At the DFT (LDA) level, Sc2SSe2 (R3m) shows a volume per atom of 21.8 A^3/atom.

At the DFT-PBEsol level, ScAsO3 (R3m) shows a stiffness matrix element C13 of 54.71 GPa, a stiffness matrix element C33 of 93.70 GPa, a stiffness matrix element C44 of 22.25 GPa, a Poisson's ratio (Voigt–Reuss–Hill average) of 0.347, a polycrystalline longitudinal sound velocity of 5.821 km/s and a vt (polycrystal) of 2.820 km/s.

According to DFT-HSE06, Mg3NbAu4 (P4/mmm) (under biaxial strain of +2% in the (001) plane, other dimensions fixed) has a density of states within about 0.2 eV of the Fermi energy of 0.379 states/eV per atom, an E_strained − E_unstrained of 9.231 meV atom⁻¹ and an average in-plane stress (σxx + σyy)/2 (tensile > 0) of 4.071 GPa.

At the PET-OMat-S (machine-learned potential) level, SrCrF6 (Fm-3m) shows a bulk elastic modulus of 49 GPa.

At the DFT-HSE06 level, Sr2Au2Bi (Cmmm) shows an E_form of -0.81 eV atom⁻¹.

According to DFT-r2SCAN, RuPt2Al4 (C2/m) has a calculated energy gap of 0.00 eV.

According to DFT-r2SCAN, CrV2CN2 (I4/mmm) (remark: not the ground state; doubtful) has a net magnetization of 0.16 μB/atom.

According to DFT-HSE06, Sc6Ga2N (Fm-3m) has a density of states within about 0.2 eV of the Fermi energy of 0.765 states/eV per atom, a VRH shear modulus G of 57.56 GPa, a Young's modulus (Voigt–Reuss–Hill average) of 141.0 GPa, a stiffness matrix element C11 of 143.7 GPa, a stiffness matrix element C12 of 56.45 GPa and a stiffness matrix element C44 of 69.31 GPa.

According to DFT-PBEsol, Co4Ni5 (I4/mmm) has a net magnetization of 1.06 μB/atom.

At the mTASK level, GeH4 (C2/c) shows a lowest photon energy hν with α ≥ 10 μm⁻¹ of 4.954 eV, a reflectance (589 nm) of 7.203 %, a refractive index at 589 nm of 1.734, an extinction coefficient κ (λ = 589 nm) of 0.000, a refractive index at 193 nm of 1.789 and an extinction coefficient κ (λ = 193 nm) of 0.808.

At the LDA (VWN) level, TiCo (Pm-3m) (-2.4% uniaxial strain along [111]) (remark: doubtful) shows a maximum site-projected spin moment of 0.000 μB.

At the DFT-HSE06 level, TiAl2 (Cmmm) shows a density of states within about 0.2 eV of the Fermi energy of 0.295 states/eV per atom.

According to DFT (LDA), MnAu9Pt2 (P4/mmm) has a net magnetization of 0.37 μB/atom.

At the DFT-r2SCAN level, RuC (Immm) (with the lattice vectors of RuB) shows a density of states within about 0.2 eV of the Fermi energy of 0.793 states/eV per atom and a mean Fermi velocity ⟨vF⟩ of 3.556 10⁵ m/s.

At the MACE-MPA-0+D3(BJ) (machine-learned potential) level, YScO3 (Pmn21) shows an E_form of -3.64 eV atom⁻¹.

According to PBEsol+DMFT, FePt2Zn (P4/mmm) (+2.4% biaxial strain in the (001) plane, other dimensions held) has a largest long-lived d-shell local moment in the paramagnetic state of 2.815 μB and a maximum instantaneous local moment of a d shell of 2.968 μB.

According to r2SCAN+rVV10, Sb4S3 (R-3m) has a volume per atom of 26.4 A^3/atom.

At the DFT-r2SCAN level, Sr3Mg2Ag2As4 (P-3m1) shows a hole effective mass (harmonic mean over directions) of 0.102 m₀.

According to DFT-HSE06, LiNbIrAl (F-43m) has an E_form of -0.83 eV atom⁻¹.

At the DFT-r2SCAN level, U2Pd2Sn (P4/mbm) (remark: doubtful: the cell isn't fully relaxed) shows a net magnetization of 1.07 μB/atom.

At the DFT-r2SCAN level, GeSi5 (P-3m1) (ε_[0001] = -1%, uniaxial) shows a hole effective mass (harmonic mean over directions) of 0.203 m₀, an E_strained − E_unstrained of 1.263 meV atom⁻¹ and a uniaxial normal stress (compression negative) of -1.931 GPa.

At the DFT-HSE06 level, La4BiSbS4 (P4/mmm) shows a calculated energy gap of 0.00 eV.

At the DFT-r2SCAN level, K5AuAs2 (R-3m) shows an E_form of -0.57 eV atom⁻¹.

At the DFT-HSE06 level, MgSc2Se4 (P-42m) (remark: doubtful) shows a hole effective mass (harmonic mean over directions) of 2.049 m₀.